{"compound": "amorphous Ga-Zn oxide (Ga:Zn = 5:1)", "system": "Ga atom (bonded to 5 O at 1.82 to 2.06 Å), defect-free, quenched sample 8", "method": "LAK on r2SCAN geometries", "remark": "such values missed their lab check; a learned potential made the glass", "NQCC C_Q for Ga-71 [MHz]": 14.7}
{"compound": "am-Ga2O3", "system": "Ga atom (bonded to 5 O at 1.86 to 2.04 Å), defect-free, quenched sample 7", "method": "LAK on r2SCAN geometries", "remark": "such values missed their lab check; a learned potential made the glass", "NQCC C_Q for Ga-71 [MHz]": -27.3}
{"compound": "amorphous In-Ga mixed oxide with a molar In-to-Ga ratio of 1:5", "system": "Ga atom (bonded to 5 O; 2.50 Å from the defect) at interstitial H (charge +1; as a hydroxyl; nearest metals Ga at 2.5 Å, Ga at 2.6 Å, In at 2.7 Å, Ga at 3.2 Å and Ga at 3.4 Å)", "method": "LAK on r2SCAN geometries", "remark": "such values missed their lab check; a learned potential made the glass; includes a lasting rearrangement of the glass", "NQCC C_Q for Ga-71 [MHz]": 13.0}
{"compound": "amorphous Ga-Zn oxide (Ga:Zn = 1:2)", "system": "Ga atom (bonded to 4 O; 3.36 Å from the defect) at an O vacancy (charge +2; the missing O was bonded to 2 Ga and 1 Zn; nearest metals Zn at 2.8 Å, Ga at 2.9 Å, Ga at 3.0 Å, Zn at 3.0 Å and Ga at 3.3 Å)", "method": "DFT (r2SCAN)", "remark": "such values missed their lab check; a learned potential made the glass; includes a lasting rearrangement of the glass", "NQCC C_Q for Ga-71 [MHz]": -22.1, "EFG asymmetry parameter η": 0.73}
{"compound": "non-crystalline In–Ga–Zn oxide with [In]:[Ga]:[Zn] = 2:1:3", "system": "Ga atom (bonded to 4 O; 3.82 Å from the defect) at an O vacancy (charge 0; the missing O was bonded to 3 In and 1 Zn; nearest metals Zn at 1.9 Å, In at 1.9 Å, In at 2.1 Å, In at 2.3 Å and Ga at 3.3 Å)", "method": "DFT (r2SCAN)", "remark": "such values missed their lab check; a learned potential made the glass", "NQCC C_Q for Ga-71 [MHz]": -13.3, "EFG asymmetry parameter η": 0.73}
{"compound": "non-crystalline In–Ga–Zn oxide with [In]:[Ga]:[Zn] = 2:3:1", "system": "Ga atom (bonded to 5 O; to 6 O without the defect; 2.52 Å from the defect) at an O vacancy holding two H (charge 0; as two H on metals; the missing O was bonded to 1 In and 2 Ga; nearest metals Ga at 2.0 Å, In at 2.1 Å, Ga at 2.5 Å, In at 3.0 Å and Ga at 3.4 Å)", "method": "DFT (r2SCAN)", "remark": "such values missed their lab check; a learned potential made the glass", "NQCC C_Q for Ga-71 [MHz]": 19.4, "EFG asymmetry parameter η": 0.85}
{"compound": "amorphous In-Ga oxide (In:Ga = 1:2)", "system": "Ga atom (bonded to 4 O at 1.85 to 1.89 Å), defect-free, quenched sample 5", "method": "LAK on r2SCAN geometries", "remark": "such values missed their lab check; a learned potential made the glass", "NQCC C_Q for Ga-71 [MHz]": 12.4}
{"compound": "amorphous In-Ga mixed oxide with a molar In-to-Ga ratio of 1:1", "system": "Ga atom (with a share of the trapped electrons; neighbours O at 1.91, 1.95 and 2.02 Å; nearest metal In at 2.67 Å; 4.46 Å from the defect) at interstitial H (charge -1; as a hydroxyl; nearest metals Ga at 2.3 Å, Ga at 2.5 Å, In at 2.5 Å, In at 3.2 Å and In at 3.2 Å)", "method": "LAK on r2SCAN geometries", "remark": "such values missed their lab check; a learned potential made the glass; metals trap two of the electrons, and in HSE06 such forms are almost never as stable as charge +1; includes a lasting rearrangement of the glass", "NQCC C_Q for Ga-71 [MHz]": -23.3, "EFG asymmetry parameter η": 0.81}
{"compound": "amorphous Ga-Zn mixed oxide with a molar Ga-to-Zn ratio of 2:1", "system": "Ga atom (bonded to 4 O at 1.84 to 1.89 Å) (the higher in coupling of 2 such), defect-free, quenched sample 4", "method": "r2SCAN with semicore states", "remark": "such values missed their lab check; a learned potential made the glass", "NQCC C_Q for Ga-71 [MHz]": 27.1}
{"compound": "non-crystalline In–Ga–Zn oxide with [In]:[Ga]:[Zn] = 1:4:1", "system": "Ga atom (bonded to 5 O; 3.11 Å from the defect) at interstitial H (charge +1; as a hydroxyl; nearest metals Ga at 2.5 Å, Ga at 2.6 Å, Ga at 2.6 Å, Ga at 3.1 Å and Ga at 3.2 Å)", "method": "DFT (r2SCAN)", "remark": "such values missed their lab check; a learned potential made the glass; the sign means little, as η is near 1", "NQCC C_Q for Ga-71 [MHz]": 10.6, "EFG asymmetry parameter η": 0.98}
{"compound": "amorphous Ga-Zn mixed oxide with a molar Ga-to-Zn ratio of 1:5", "system": "Ga atom (bonded to 4 O; 3.22 Å from the defect) at an O vacancy holding one H (charge +1; as H on metal; the missing O was bonded to 1 Ga and 3 Zn; nearest metals Ga at 1.8 Å, Zn at 2.0 Å, Zn at 2.5 Å, Zn at 2.7 Å and Ga at 3.2 Å)", "method": "DFT (r2SCAN)", "remark": "such values missed their lab check; a learned potential made the glass", "NQCC C_Q for Ga-71 [MHz]": 25.8, "EFG asymmetry parameter η": 0.32}
{"compound": "amorphous Ga-Zn mixed oxide with a molar Ga-to-Zn ratio of 1:1", "system": "Ga atom (neighbours O at 1.85, 1.88, 1.92 and 2.19 Å; H at 1.61 Å; nearest metal Ga at 2.86 Å; 1.61 Å from the defect) at an O vacancy holding two H (charge 0; as two H on metals; the missing O was bonded to 2 Ga and 1 Zn; nearest metals Ga at 1.8 Å, Ga at 1.9 Å, Zn at 2.4 Å, Zn at 2.6 Å and Ga at 3.4 Å)", "method": "HSE06 on r2SCAN geometries", "remark": "such values missed their lab check; a learned potential made the glass; includes a lasting rearrangement of the glass", "NQCC C_Q for Ga-71 [MHz]": -17.6, "EFG asymmetry parameter η": 0.40}
{"compound": "amorphous In-Ga-Zn oxide (In:Ga:Zn = 1:1:2)", "system": "Ga atom (with a share of the trapped electrons; neighbours O at 1.94, 1.98 and 2.00 Å; nearest metal Zn at 2.49 Å; 4.29 Å from the defect) at interstitial H (charge -1; as a hydroxyl; nearest metals Zn at 2.4 Å, Zn at 2.5 Å, Zn at 2.6 Å, Zn at 2.7 Å and In at 2.8 Å)", "method": "DFT (r2SCAN)", "remark": "such values missed their lab check; a learned potential made the glass; it may ionize in a larger cell; metals trap two of the electrons, and in HSE06 such forms are almost never as stable as charge +1", "NQCC C_Q for Ga-71 [MHz]": -23.4, "EFG asymmetry parameter η": 0.07}
{"compound": "amorphous In-Ga mixed oxide with a molar In-to-Ga ratio of 2:1", "system": "Ga atom (bonded to 4 O; 3.68 Å from the defect) at interstitial H (charge +1; as a hydroxyl; nearest metals In at 2.5 Å, In at 2.7 Å, Ga at 2.7 Å, In at 2.7 Å and In at 2.9 Å)", "method": "HSE06 on r2SCAN geometries", "remark": "such values missed their lab check; a learned potential made the glass", "NQCC C_Q for Ga-71 [MHz]": 24.6}
{"compound": "amorphous In-Ga-Zn oxide (In:Ga:Zn = 1:2:1)", "system": "Ga atom (bonded to 5 O; 2.92 Å from the defect) at interstitial H (charge +1; as a hydroxyl; nearest metals Ga at 2.3 Å, In at 2.6 Å, Ga at 2.8 Å, Ga at 2.8 Å and Ga at 2.9 Å)", "method": "HSE06 on r2SCAN geometries", "remark": "such values missed their lab check; a learned potential made the glass", "NQCC C_Q for Ga-71 [MHz]": -16.0}
{"compound": "non-crystalline In–Ga–Zn oxide with [In]:[Ga]:[Zn] = 3:2:1", "system": "Ga atom (bonded to 5 O at 1.87 to 2.21 Å), defect-free, quenched sample 4", "method": "LAK on r2SCAN geometries", "remark": "such values missed their lab check; a learned potential made the glass", "NQCC C_Q for Ga-71 [MHz]": 17.4}